Simulation summary

LAK on r2SCAN geometries predicts that an O atom (bonded to 3 Ga and 1 Zn; 3.45 Å from the defect) at an O vacancy holding one H (charge -1; as H on metal; the missing O was bonded to 3 Ga; nearest metals Ga at 1.4 Å, Zn at 2.0 Å, Ga at 2.3 Å, Zn at 3.0 Å and Ga at 3.2 Å) in amorphous oxide with a metal composition of In:Ga:Zn = 1:2:1 (remark: such values missed their lab check; a learned potential made the glass; metals trap two of the electrons, and in HSE06 such forms are almost never as stable as charge +1; the sign means little, as η is near 1) has a NQCC C_Q for ¹⁷O of -2.12 MHz.
rev-vdW-DF2 gives the formation of Ir(CO)3* and SiCl4* from IrCl(CO)3* and SiCl3* on the Si-terminated (011) facet of IrSi (unit cell with b < a < c) (remark: this method missed its lab check; the surface itself rearranges; only an estimate, as no saddle converged) a barrier height from the separately adsorbed reactants of 1.76 eV.